Calculated properties

BaMg2Si2O7 (#63) / r2SCAN / elastic shear modulus 33 GPa / modulus of elasticity 87 GPa
Pr12Mg60C (#187), NM calculation / r2SCAN / calculated density 2.83 g/cm³ / Fermi-level density of states 0.536 per eV per atom